Computed values

formula	symmetry	theory	calculated band gap [eV]
Ga1 N2 Sb1 Sc4	#187	HSE	0.00